DFT results

| crystal | symmetry | lab value | theory | remark | ΔHf [eV/atom] |
|---|---|---|---|---|---|
| tetragonal SnAlAsSe | P4/mmm | - | r²SCAN | - | -0.2 |
| cubic stannous sulfide | F-43m | SnS (Pnma): formation enthalpy = -24 kcal/mol, or -0.52 eV/atom (298 K) | r²SCAN | doubtful: it includes the strain energy of another functional's geometry | -0.1 |
| filled skutterudite LaFe4Sb12 | - | - | SevenNet-0 (machine-learned potential) | - | -0.3 |
| orthorhombic KScHf2O6 | Pmm2 | - | GGA-PBEsol | - | -3.2 |